First-principles data

| compound | theory | remark | energy of formation from CH₄(g) and H₂(g) [eV] |
|---|---|---|---|
| CH₂CHCHCH adsorbate on Ru(10-11) | r2SCAN+rVV10//rev-vdW-DF2 | the same calculation in rev-vdW-DF2 missed its lab check | 2.56 |